Computed values

DFT-r2SCAN gives Au2Ba2CdMg4Zn in P4mm, No. 99 (superlattice with a 2 + 2 repeat) (remark: doubtful) a density of states N(E) averaged over approximately EF ± 0.4 eV of 0.563 states/eV per atom.
DFT (LDA) gives Ca4Co3Ni in Pmm2, No. 25 a density of states N(E) averaged over approximately EF ± 0.4 eV of 1.095 states/eV per atom, a spin polarisation near the Fermi level of -33.08 % and a largest atomic spin magnetic moment of 0.786 Bohr magnetons.
MS-B86bl gives BaSiGe in P2/m (1 + 1 superlattice) a density of states N(E) averaged over approximately EF ± 0.4 eV of 0.209 states/eV per atom.
DFT-r2SCAN predicts that LuY in P-6m2, No. 187 (superlattice with a 1 + 1 repeat) has a density of states N(E) averaged over approximately EF ± 0.4 eV of 1.557 states/eV per atom.
DFT-r2SCAN gives Ta4VWMn2 in P4/mmm (1 + 1 superlattice) a density of states N(E) averaged over approximately EF ± 0.4 eV of 0.680 states/eV per atom.
OFR2 predicts that Co2FeRuSc8 in P422, No. 89 (superlattice with a 1 + 1 repeat) has a density of states N(E) averaged over approximately EF ± 0.4 eV of 1.041 states/eV per atom.
DFT-PBEsol predicts that Rh5Sn in Cmmm, No. 65 has a density of states N(E) averaged over approximately EF ± 0.4 eV of 1.185 states/eV per atom.
DFT-PBEsol predicts that TiCr2 in Fd-3m has a density of states N(E) averaged over approximately EF ± 0.4 eV of 0.651 states/eV per atom, an arithmetic mean of the Voigt and Reuss shear moduli of 78.54 GPa, an E_VRH of 210.1 GPa, a single-crystal elastic constant C11 of 309.9 GPa, a single-crystal elastic constant C12 of 167.7 GPa and a single-crystal elastic constant C44 of 83.90 GPa.
MGGAC predicts that Cu2SbSn in P-6m2, No. 187 has a density of states N(E) averaged over approximately EF ± 0.4 eV of 0.357 states/eV per atom.
SG4 gives 6R-S2Ta a density of states N(E) averaged over approximately EF ± 0.4 eV of 0.510 states/eV per atom.
DFT-r2SCAN gives GeS2Sc4Sn in P2/c, No. 13 (superlattice with a 2 + 2 repeat) a density of states N(E) averaged over approximately EF ± 0.4 eV of 0.518 states/eV per atom.
DFT-HSE06 gives Ge2IrNi in Pmc2_1, No. 26 (superlattice with a 1 + 1 repeat) a density of states N(E) averaged over approximately EF ± 0.4 eV of 0.214 states/eV per atom.
LAK gives CaAuBi in P63mc a density of states N(E) averaged over approximately EF ± 0.4 eV of 0.178 states/eV per atom.
HLE17 gives GeMg2SiY in Cmmm, No. 65 (superlattice with a 1 + 1 repeat) a density of states N(E) averaged over approximately EF ± 0.4 eV of 0.437 states/eV per atom.
DFT (LDA) gives AsCu3PY in P3m1, No. 156 (superlattice with a 1 + 1 repeat) a density of states N(E) averaged over approximately EF ± 0.4 eV of 0.119 states/eV per atom.
DFT-r2SCAN gives Al2Ca2Ga2GeSn in Cmmm, No. 65 (superlattice with a 1 + 1 repeat) a density of states N(E) averaged over approximately EF ± 0.4 eV of 0.401 states/eV per atom.
DFT (LDA) predicts that CoCrFeRu in I-4m2, No. 119 (superlattice with a 1 + 1 repeat) has a density of states N(E) averaged over approximately EF ± 0.4 eV of 1.380 states/eV per atom, a spin polarisation near the Fermi level of -1.31 % and a largest atomic spin magnetic moment of 0.646 Bohr magnetons.
r2SCAN+rVV10 gives BC2MoW in Imm2, No. 44 (superlattice with a 1 + 1 repeat) a density of states N(E) averaged over approximately EF ± 0.4 eV of 0.430 states/eV per atom.
vdW-DF3-opt1 gives V4C2SnGe in P-6m2 (1 + 1 superlattice) a density of states N(E) averaged over approximately EF ± 0.4 eV of 0.725 states/eV per atom.
DFT-HSE06 predicts that CoHfNiZr in Amm2, No. 38 has a density of states N(E) averaged over approximately EF ± 0.4 eV of 0.602 states/eV per atom.
GAM predicts that CrHfN2 in I4_1/amd, No. 141 has a density of states N(E) averaged over approximately EF ± 0.4 eV of 0.281 states/eV per atom, a spin polarisation near the Fermi level of 18.43 % and a largest atomic spin magnetic moment of 2.975 Bohr magnetons.
DFT-PBEsol predicts that CoFeP2Sr in I-4m2, No. 119 has a density of states N(E) averaged over approximately EF ± 0.4 eV of 0.504 states/eV per atom, an arithmetic mean of the Voigt and Reuss shear moduli of 65.58 GPa, an E_VRH of 162.2 GPa, a single-crystal elastic constant C11 of 241.1 GPa, a single-crystal elastic constant C12 of 73.05 GPa and a single-crystal elastic constant C13 of 62.17 GPa.
DFT-PBEsol predicts that CeCu2LaSi2 in P-3m1, No. 164 (superlattice with a 1 + 1 repeat) has a density of states N(E) averaged over approximately EF ± 0.4 eV of 1.674 states/eV per atom, a spin polarisation near the Fermi level of 29.29 % and a largest atomic spin magnetic moment of 0.395 Bohr magnetons.
DFT-r2SCAN predicts that SrPdAu4 in P-6m2 has a density of states N(E) averaged over approximately EF ± 0.4 eV of 0.268 states/eV per atom.
LAK predicts that CN2Zr4 in I-4m2, No. 119 has a density of states N(E) averaged over approximately EF ± 0.4 eV of 0.494 states/eV per atom.
OFR2 predicts that CdMgNSc in P2/m, No. 10 (superlattice with a 1 + 1 repeat) has a density of states N(E) averaged over approximately EF ± 0.4 eV of 0.678 states/eV per atom.
DFT-HSE06 gives Ge2Hf6N in P-31m, No. 162 a density of states N(E) averaged over approximately EF ± 0.4 eV of 0.538 states/eV per atom.
TPSS predicts that CuGaNSr in P4/nmm, No. 129 has a density of states N(E) averaged over approximately EF ± 0.4 eV of 0.316 states/eV per atom.
DFT-r2SCAN gives Sc3BiSeS in Pmmm (1 + 1 superlattice) a density of states N(E) averaged over approximately EF ± 0.4 eV of 0.536 states/eV per atom.
DFT (LDA) predicts that L12 Ir3Nb has a density of states N(E) averaged over approximately EF ± 0.4 eV of 0.427 states/eV per atom.
DFT-PBEsol predicts that Cu6Ir2NiPt in Pm, No. 6 has a density of states N(E) averaged over approximately EF ± 0.4 eV of 0.734 states/eV per atom.
DFT-PBEsol gives A15 IrMo3 a density of states N(E) averaged over approximately EF ± 0.4 eV of 1.087 states/eV per atom.